According to LAK, Bi2S2Se (Immm) (remark: doubtful: it includes the strain energy of another functional's geometry) has a formation energy of -0.33 eV/atom.